{"formula": "Si3P4", "sg": "No. 176", "xc": "PBEsol", "volume [Å³ per atom]": 21}
{"formula": "WGe2 (tungsten digermanide)", "sg": "No. 139", "case": "+1.5% uniaxial strain parallel to [001]", "xc": "PBEsol", "volume [Å³ per atom]": 15}
{"formula": "ordered W0.5Mo0.5", "sg": "No. 67", "xc": "PBEsol", "volume [Å³ per atom]": 16}
{"formula": "FeCoB2", "sg": "No. 119", "case": "+2% uniaxial strain parallel to [100]", "xc": "MACE-MPA-0 (machine-learned potential)", "volume [Å³ per atom]": 8}
{"formula": "VTiCN", "sg": "No. 123", "case": "-1% uniaxial strain parallel to [001]", "xc": "PBEsol", "volume [Å³ per atom]": 9}
{"formula": "In2GaAl3Sb6", "sg": "No. 156", "xc": "r²SCAN", "volume [Å³ per atom]": 31}
{"formula": "Ti4CN3", "sg": "No. 65", "case": "biaxial ε_∥ = +0.8%, (010) plane", "xc": "PET-OMat-S (machine-learned potential)", "volume [Å³ per atom]": 10}
{"formula": "ordered Mg0.5Hg0.25Zn0.25S", "sg": "No. 8", "xc": "PBEsol", "volume [Å³ per atom]": 21}